First-principles data

Calculations on an N atom (in ClH7HfN3Si; bonded to 2 H and Hf; accepting an H bond from N) of the adsorbed product of the step Hf-N-H* + SiH2Cl2 → Hf-N-SiH2Cl* + HCl (earlier: HfCl4 binds at N-H and loses Cl as HCl, then NH3 replaces the grafted group's Cl with NH2, releasing HCl (three times)) on β-Si3N4(0001) slab terminated by 6.0 NH2 and 6.0 NH per square nanometer of surface (coverage 0.67 per nm²) with HSE06 ΔSCF on r2SCAN+rVV10 geometries (remark: its lab check passed, but had no case like this; the product may have lower forms) yield a BE(N 1s) relative to E_vac of the surface prior to adsorption (single-line experimental calibration) of 401.25 eV and a N 1s binding energy shift relative to the substrate peak of 0.81 eV.